First-principles data

P63/mmc Tb(10-10) on I4/mmm Ba2SnO4(001)
functional: r²SCAN+rVV10
shortest interatomic distance across the interface: 2.16 Å
interfacial dipole energy: 2.82 eV

LaMg(100)/HfSe3(001) interface
functional: r²SCAN+rVV10
shortest interatomic distance across the interface: 2.98 Å
interfacial dipole energy: -2.19 eV

V3B2(100)/SnF4(001) interface
functional: r²SCAN+rVV10
shortest interatomic distance across the interface: 1.99 Å
interfacial dipole energy: -2.49 eV

Im-3m K(100) on Fd-3m Ge(110)
functional: r²SCAN+rVV10
shortest interatomic distance across the interface: 3.00 Å
interfacial dipole energy: -2.49 eV

Zn(10-10)/KInTe2(110) interface
functional: r²SCAN+rVV10
shortest interatomic distance across the interface: 2.90 Å
interfacial dipole energy: 1.48 eV

Cu(110)/MgMoO4(010) interface
functional: r²SCAN+rVV10
shortest interatomic distance across the interface: 2.08 Å
interfacial dipole energy: 0.737 eV

Ta(100)/SrO(100) interface
functional: r²SCAN+rVV10
shortest interatomic distance across the interface: 2.19 Å
interfacial dipole energy: 3.52 eV

TiC(100)/CaIr2P2(10-10) interface
functional: r²SCAN+rVV10
shortest interatomic distance across the interface: 1.97 Å
interfacial dipole energy: 1.11 eV

ZrIr3(111)/PtF4(010) interface, fit 2
functional: r²SCAN+rVV10
shortest interatomic distance across the interface: 1.93 Å
interfacial dipole energy: -4.08 eV

Pt2Si(112)/ZnAl2S4(110) interface
functional: r²SCAN+rVV10
shortest interatomic distance across the interface: 2.29 Å
interfacial dipole energy: -0.0200 eV

Pnma NiSi(111) on Fm-3m SnF3(100)
functional: r²SCAN+rVV10
shortest interatomic distance across the interface: 1.96 Å
interfacial dipole energy: -1.24 eV

P21/c MoO2(010) on Fm-3m Li2O(111)
functional: r²SCAN+rVV10
shortest interatomic distance across the interface: 2.03 Å
interfacial dipole energy: 2.05 eV

Cr2AlC(0001)/SrH2(001) interface
functional: r²SCAN+rVV10
shortest interatomic distance across the interface: 1.71 Å
interfacial dipole energy: 3.23 eV

HoHg(110)/RbAlF4(100) interface, fit 4
functional: r²SCAN+rVV10
shortest interatomic distance across the interface: 2.22 Å
interfacial dipole energy: 2.02 eV

Cr(111)/YOF(0001) interface
functional: r²SCAN+rVV10
shortest interatomic distance across the interface: 2.18 Å
interfacial dipole energy: 0.774 eV

Zr(0001)/AlAs(110) interface
functional: r²SCAN+rVV10
shortest interatomic distance across the interface: 2.63 Å
interfacial dipole energy: -0.0393 eV

TiAl(001)/Y2O3(110) interface
functional: r²SCAN+rVV10
shortest interatomic distance across the interface: 1.88 Å
interfacial dipole energy: 3.19 eV

Nb(110)/ZnAl2Se4(100) interface
functional: r²SCAN+rVV10
shortest interatomic distance across the interface: 2.53 Å
interfacial dipole energy: -1.00 eV

Im-3m Mo(110) on P21/c Ca3WO6(001), fit 3
functional: r²SCAN+rVV10
shortest interatomic distance across the interface: 2.01 Å
interfacial dipole energy: 1.44 eV

In(001)/YPtSb(100) interface
functional: r²SCAN+rVV10
shortest interatomic distance across the interface: 2.82 Å
interfacial dipole energy: 0.212 eV

Mo2C(111)/Ba2ZrS4(001) interface
functional: r²SCAN+rVV10
shortest interatomic distance across the interface: 2.45 Å
interfacial dipole energy: 1.16 eV

Au(110)/KLaTe2(0001) interface, fit 3
functional: r²SCAN+rVV10
shortest interatomic distance across the interface: 3.03 Å
interfacial dipole energy: 2.40 eV

Ta2C(0001)/CaMoO4(101) interface
functional: r²SCAN+rVV10
shortest interatomic distance across the interface: 1.96 Å
interfacial dipole energy: 2.48 eV

Cr(110)/Sb2Te2Se(0001) interface, fit 2
functional: r²SCAN+rVV10
shortest interatomic distance across the interface: 2.59 Å
interfacial dipole energy: 0.436 eV